Calculated properties

DFT-r2SCAN gives YMg3Ag2 (C2/m) an interband imaginary permittivity ε″ at 3 eV of 5.9 and an interband imaginary permittivity ε″ at 5 eV of 3.0.
DFT-r2SCAN predicts that CaYAu2 (P4/mmm) has an interband imaginary permittivity ε″ at 3 eV of 7.8 and an interband imaginary permittivity ε″ at 5 eV of 6.2.
DFT-r2SCAN gives BaCaAg2Zn2 (P-3m1) an interband imaginary permittivity ε″ at 3 eV of 3.6 and an interband imaginary permittivity ε″ at 5 eV of 3.0.
DFT-r2SCAN predicts that La2Cu3ZnGe4 (P-4m2) has an interband imaginary permittivity ε″ at 3 eV of 15 and an interband imaginary permittivity ε″ at 5 eV of 8.2.
DFT-r2SCAN gives Mg4HfZn5 (P4/mmm) an interband imaginary permittivity ε″ at 3 eV of 12 and an interband imaginary permittivity ε″ at 5 eV of 2.9.
DFT-r2SCAN gives Zr3Pd2Ga4 (C2/m) an interband imaginary permittivity ε″ at 3 eV of 14 and an interband imaginary permittivity ε″ at 5 eV of 10.
DFT-r2SCAN predicts that La3In4Ge (I4/mcm) has an interband imaginary permittivity ε″ at 0.5 eV of 85, an interband imaginary permittivity ε″ at 0.75 eV of 54, an interband imaginary permittivity ε″ at 1 eV of 34, an interband imaginary permittivity ε″ at 1.25 eV of 26, an interband imaginary permittivity ε″ at 1.5 eV of 20 and an interband imaginary permittivity ε″ at 2 eV of 16.
DFT-r2SCAN predicts that Mg2PtGa6 (C2/m) has an interband imaginary permittivity ε″ at 0.5 eV of 87, an interband imaginary permittivity ε″ at 0.75 eV of 65, an interband imaginary permittivity ε″ at 1 eV of 43, an interband imaginary permittivity ε″ at 1.25 eV of 46, an interband imaginary permittivity ε″ at 1.5 eV of 45 and an interband imaginary permittivity ε″ at 2 eV of 31.